First-principles data

Task: estimate the GGA-PBEsol result for Pt2CoNiAl4 in P4/mmm, no. 123.
Answer: formation energy -0.79 eV per atom

Task: estimate the HSE06@PBE result for HfZrO4 in Pc, no. 7 ((100) biaxial strain, ε_∥ = +2%, ε_⊥ = 0).
Answer: theoretical VBM–CBM gap 5.72 eV

Q: What does GGA-PBEsol give for Fe5Ni in C2/m (+2.4% uniaxial strain along [010])?
A: The net magnetization is 2.19 μ_B/atom.

Task: estimate the RPBE result for rutile-type VF2.
Answer: net magnetization 1.00 μ_B/atom

Q: What does GGA-PBEsol give for a 2D sheet of InI (+1.6% in-plane biaxial strain)?
A: The orientationally averaged effective hole mass (harmonic average) is 0.247 m₀, the total energy per atom referenced to zero strain is 1.808 meV per atom and the average in-plane stress (tensile positive) is 0.431 N/m.

Q: What does GGA-PBE give for MnFeCoPd in Amm2?
A: The density of states N(E) averaged over approximately E_F ± 0.2 eV is 0.870 states/eV per atom, the spin polarisation near the Fermi level is -60.60 % and the largest local spin magnetic moment μ_spin is 3.476 Bohr magnetons.

Task: estimate the PBE+D3(BJ) result for a 2D sheet of AlBAs2 (in the AlBP2 lattice).
Answer: theoretical direct band gap 1.589 eV

Task: estimate the GGA-PBE result for ScInN2 in Cm, no. 8.
Answer: theoretical VBM–CBM gap 1.48 eV

Q: What does GGA-PBEsol give for CuPt-ordered Ga2AsSb in R3m, no. 160 (uniaxial strain ∥ [0001]: -1.5%)?
A: The cell volume per atom is 25.6 Å³ per atom.

Q: What does GGA-PBEsol give for BeCd3Zn2S6 in P3m1, no. 156?
A: The theoretical direct band gap is 1.398 eV.

Task: estimate the r2SCAN+rVV10 result for W3MoSe4Te4 in Pm, no. 6.
Answer: theoretical VBM–CBM gap 0.00 eV

Q: What does GGA-PBEsol give for Hf3ZrO8 in P-42m, no. 111 ((001) plane strained biaxially by +2%)?
A: The cell volume per atom is 11.2 Å³ per atom.

Q: What does DFT-LDA give for ScGaAlInO6 in R3, no. 146 (uniaxial strain ∥ [0001]: +0.75%)?
A: The lattice parameter a is 5.105 Å, the c-axis length is 13.70 Å, the density is 5.679 g/cm³, the mean distance to the closest neighbouring atom is 1.947 Å, the shortest O–neighbor distance in the first coordination shell is 1.901 Å and the longest O bond length in the first coordination shell is 2.266 Å.

Task: estimate the PET-OMAD-S+D3(BJ) (machine-learned potential) result for a sheet of Bi3Sb3SeS2Te6 (+1.6% biaxial strain in its plane).
Answer: total energy per atom referenced to zero strain 2.769 meV per atom and average in-plane stress (tensile positive) 0.906 N/m

Task: estimate the r²SCAN result for SrCaHf2O6 in I-42m, no. 121.
Answer: orientationally averaged effective hole mass (harmonic average) 0.925 m₀

Task: estimate the PBE+D3 result for Na5AgF6 in P2/m (+0.8% uniaxial strain along [100]).
Answer: electron effective mass m* 0.69 m₀

Task: estimate the GGA-PBEsol result for ZrTiN2 in R-3m, no. 166 ((0001) plane strained biaxially by +3%).
Answer: lattice parameter a 3.196 Å, c-axis length 29.68 Å, density 6.340 g/cm³, mean distance to the closest neighbouring atom 2.209 Å, shortest N–neighbor distance in the first coordination shell 2.168 Å and longest N bond length in the first coordination shell 2.273 Å

Task: estimate the DFT-LDA result for YInN2 in R-3m.
Answer: electron effective mass m* 0.20 m₀

Q: What does GGA-PBE give for L12 SnNi3?
A: The polycrystalline Poisson's ratio ν (Hill average) is 0.296, the longitudinal sound speed in the polycrystalline material is 5.341 km/s, the v_t (polycrystal) is 2.876 km/s and the Debye temperature derived from elastic moduli is 406.2 K.

In the lab, CuBr (F-43m) shows an electron mass of 0.28 m_e (from exciton shifts and reduced mass 0.23, exciton band shift ratio).
Q: What does GFN1-xTB (tight binding) give for NaCl-type CuBr?
A: The electron effective mass m* is 0.23 m₀.

Q: What does PET-OMat-S (machine-learned potential) give for Al3PAs2 in I-4m2?
A: The G_H is 41.87 GPa, the Young's modulus (Voigt–Reuss–Hill average) is 105.2 GPa, the elastic stiffness constant C11 is 135.9 GPa, the elastic stiffness constant C12 is 27.86 GPa, the elastic stiffness constant C13 is 52.65 GPa and the elastic stiffness constant C33 is 109.8 GPa.

Q: What does WC give for MnSnSe3 in R3, no. 146?
A: The density of states N(E) averaged over approximately E_F ± 0.2 eV is 0.417 states/eV per atom, the spin polarisation near the Fermi level is 14.48 % and the largest local spin magnetic moment μ_spin is 4.064 Bohr magnetons.

Q: What does GGA-PBEsol give for AuInCr4S8 in F-43m, no. 216?
A: The net magnetization is 0.85 μ_B/atom.

Task: estimate the r²SCAN result for Ta6AlSiC4 in P-6m2.
Answer: cell volume per atom 13.0 Å³ per atom